{"formula": "polar o-phase (Pca21) Hf0.5Zr0.5O2 (011) film with 12 layers of metal ions and vacuum on both sides", "case": "polar axis c, Hf and Zr in alternate planes, bare", "xc": "one-shot HSE06 on r²SCAN+rVV10 orbitals and geometries", "remark": "this method missed its lab check; it may have no barrier to the lower form; only metastable; the k-mesh can miss a band edge", "ionisation energy I from bulk Ev at the surface with positive bound charge [eV]": 5.75, "ionization energy (IE) from the bulk VBM at the face with negative polarization charge [eV]": 8.74}